DFT results

Q: What does r2SCAN meta-GGA give for antimony-121 Mössbauer spectra of orthorhombic CoSbS (Pbca, No. 61)?
A: The isomer shift against InSb (Sb) is -0.56 mm/s, the quadrupole coupling (Sb) is -15.79 mm/s, the field gradient Vzz (Sb) is 36.0 ×10²¹ V/m² and the field gradient's asymmetry (Sb) is 0.13.

Task: estimate the r2SCAN+rVV10 result for antimony-121 Mössbauer spectra of trigonal KLi2AcSb2 (P-3m1, No. 164).
Answer: isomer shift against InSb (Sb) 1.52 mm/s, quadrupole coupling (Sb) -1.09 mm/s, field gradient Vzz (Sb) 2.49 ×10²¹ V/m² and field gradient's asymmetry (Sb) 0.00

Q: What does r2SCAN meta-GGA give for antimony-121 Mössbauer spectra of trigonal BaBiSbO6 (P-31c, No. 163)?
A: The isomer shift against InSb (Sb) is 7.78 mm/s, the quadrupole coupling (Sb) is -0.98 mm/s, the field gradient Vzz (Sb) is 2.22 ×10²¹ V/m² and the field gradient's asymmetry (Sb) is 0.00.

Task: estimate the r2SCAN+rVV10 result for the 121Sb Mössbauer spectrum of K2TlSbI6 (R3).
Answer: isomer shift against InSb (Sb) -8.38 mm/s, quadrupole coupling (Sb) -0.05 mm/s, field gradient Vzz (Sb) 0.112 ×10²¹ V/m² and field gradient's asymmetry (Sb) 0.00

Task: estimate the r2SCAN+rVV10 result for antimony-121 Mössbauer spectra of monoclinic La4Sb2N2S (C2/m, No. 12).
Answer: isomer shift against InSb (Sb) 0.29 mm/s, quadrupole coupling (Sb) -20.64 mm/s, field gradient Vzz (Sb) 47.1 ×10²¹ V/m² and field gradient's asymmetry (Sb) 0.06

Q: What does r2SCAN+rVV10 give for antimony-121 Mössbauer spectra of orthorhombic SbCl3 (Pnma, No. 62)?
A: The isomer shift against InSb (Sb) is -6.28 mm/s, the quadrupole coupling (Sb) is 10.83 mm/s, the field gradient Vzz (Sb) is -24.7 ×10²¹ V/m² and the field gradient's asymmetry (Sb) is 0.23.

Q: What does r2SCAN meta-GGA give for antimony-121 Mössbauer spectra of cubic Ni4InSb12 (Im-3, No. 204)?
A: The isomer shift against InSb (Sb) is -1.83 mm/s, the quadrupole coupling (Sb) is 4.51 mm/s, the field gradient Vzz (Sb) is -10.3 ×10²¹ V/m² and the field gradient's asymmetry (Sb) is 0.72.

Task: estimate the r2SCAN+rVV10 result for antimony-121 Mössbauer spectra of monoclinic NaZnSbS3 (P2_1/m, No. 11).
Answer: isomer shift against InSb (Sb) -6.17 mm/s, quadrupole coupling (Sb) 10.59 mm/s, field gradient Vzz (Sb) -24.2 ×10²¹ V/m² and field gradient's asymmetry (Sb) 0.10

Q: What does r2SCAN meta-GGA give for the 121Sb Mössbauer spectrum of Pd2PtSb (F-43m)?
A: The isomer shift against InSb (Sb) is 1.61 mm/s and the quadrupole coupling (Sb) is 0.00 mm/s.

Q: What does r2SCAN+rVV10 give for antimony-121 Mössbauer spectra of monoclinic LiUSb2S6 (P2_1/c, No. 14)?
A: The isomer shift against InSb (Sb) is -6.49 mm/s, the quadrupole coupling (Sb) is 6.34 mm/s, the field gradient Vzz (Sb) is -14.5 ×10²¹ V/m² and the field gradient's asymmetry (Sb) is 0.17.

Task: estimate the r2SCAN+rVV10 result for antimony-121 Mössbauer spectra of monoclinic SbOSe (C2, No. 5).
Answer: isomer shift against InSb (Sb) -5.07 mm/s, quadrupole coupling (Sb) 13.22 mm/s, field gradient Vzz (Sb) -30.1 ×10²¹ V/m² and field gradient's asymmetry (Sb) 0.15

Task: estimate the r2SCAN meta-GGA result for antimony-121 Mössbauer spectra of monoclinic Y4RhSb (P2_1/m, No. 11).
Answer: isomer shift against InSb (Sb) 1.32 mm/s, quadrupole coupling (Sb) 3.65 mm/s, field gradient Vzz (Sb) -8.33 ×10²¹ V/m² and field gradient's asymmetry (Sb) 0.09

Q: What does r2SCAN+rVV10 give for the 121Sb Mössbauer spectrum of AgPdSbSe3 (P212121)?
A: The isomer shift against InSb (Sb) is -5.12 mm/s, the quadrupole coupling (Sb) is 7.56 mm/s, the field gradient Vzz (Sb) is -17.2 ×10²¹ V/m² and the field gradient's asymmetry (Sb) is 0.50.

Task: estimate the r2SCAN meta-GGA result for antimony-121 Mössbauer spectra of orthorhombic Li5SbSe4 (Immm, No. 71).
Answer: isomer shift against InSb (Sb) -8.42 mm/s, quadrupole coupling (Sb) -1.20 mm/s, field gradient Vzz (Sb) 2.74 ×10²¹ V/m² and field gradient's asymmetry (Sb) 0.51

Q: What does r2SCAN+rVV10 give for antimony-121 Mössbauer spectra of trigonal LaPtSb (P3m1, No. 156)?
A: The isomer shift against InSb (Sb) is 2.03 mm/s, the quadrupole coupling (Sb) is 5.96 mm/s, the field gradient Vzz (Sb) is -13.6 ×10²¹ V/m² and the field gradient's asymmetry (Sb) is 0.00.

Q: What does r2SCAN+rVV10 give for antimony-121 Mössbauer spectra of rhombohedral Tl3HfSb3Se8 (R-3m, No. 166)?
A: The isomer shift against InSb (Sb) is -7.72 mm/s, the quadrupole coupling (Sb) is -1.18 mm/s, the field gradient Vzz (Sb) is 2.68 ×10²¹ V/m² and the field gradient's asymmetry (Sb) is 0.69.

Q: What does r2SCAN meta-GGA give for antimony-121 Mössbauer spectra of trigonal Ba3BiSb2O9 (P-3m1, No. 164)?
A: The isomer shift against InSb (Sb) is 2.56 mm/s, the quadrupole coupling (Sb) is 1.63 mm/s, the field gradient Vzz (Sb) is -3.72 ×10²¹ V/m² and the field gradient's asymmetry (Sb) is 0.00.

Q: What does r2SCAN meta-GGA give for antimony-121 Mössbauer spectra of cubic ScNi4Sb (F-43m, No. 216)?
A: The isomer shift against InSb (Sb) is 1.63 mm/s, the quadrupole coupling (Sb) is -0.34 mm/s, the field gradient Vzz (Sb) is 0.77 ×10²¹ V/m² and the field gradient's asymmetry (Sb) is 0.00.

Q: What does r2SCAN+rVV10 give for antimony-121 Mössbauer spectra of cubic Al4Sb3As (P-43m, No. 215)?
A: The isomer shift against InSb (Sb) is 1.54 mm/s, the quadrupole coupling (Sb) is 1.47 mm/s, the field gradient Vzz (Sb) is -3.36 ×10²¹ V/m² and the field gradient's asymmetry (Sb) is 0.00.

Q: What does r2SCAN+rVV10 give for antimony-121 Mössbauer spectra of monoclinic La6SiSb2S3 (C2/m, No. 12)?
A: The isomer shift against InSb (Sb) is 1.12 mm/s, the quadrupole coupling (Sb) is -0.86 mm/s, the field gradient Vzz (Sb) is 1.96 ×10²¹ V/m² and the field gradient's asymmetry (Sb) is 0.66.

Q: What does r2SCAN meta-GGA give for antimony-121 Mössbauer spectra of nadorite (PbSbO2Cl)?
A: The isomer shift against InSb (Sb) is -4.12 mm/s, the quadrupole coupling (Sb) is 12.67 mm/s, the field gradient Vzz (Sb) is -28.9 ×10²¹ V/m² and the field gradient's asymmetry (Sb) is 0.20.

Task: estimate the r2SCAN meta-GGA result for antimony-121 Mössbauer spectra of tetragonal MnPd7Sb2 (I4/mmm, No. 139).
Answer: isomer shift against InSb (Sb) 1.31 mm/s, quadrupole coupling (Sb) 3.48 mm/s, field gradient Vzz (Sb) -7.94 ×10²¹ V/m² and field gradient's asymmetry (Sb) 0.00

Task: estimate the r2SCAN meta-GGA result for antimony-121 Mössbauer spectra of monoclinic VSbF5 (C2/c, No. 15).
Answer: isomer shift against InSb (Sb) -7.41 mm/s, quadrupole coupling (Sb) 9.98 mm/s, field gradient Vzz (Sb) -22.8 ×10²¹ V/m² and field gradient's asymmetry (Sb) 0.70

Task: estimate the r2SCAN meta-GGA result for antimony-121 Mössbauer spectra of tetragonal LaRhPdSnSb (P4/nmm, No. 129).
Answer: isomer shift against InSb (Sb) 1.84 mm/s, quadrupole coupling (Sb) -0.45 mm/s, field gradient Vzz (Sb) 1.03 ×10²¹ V/m² and field gradient's asymmetry (Sb) 0.00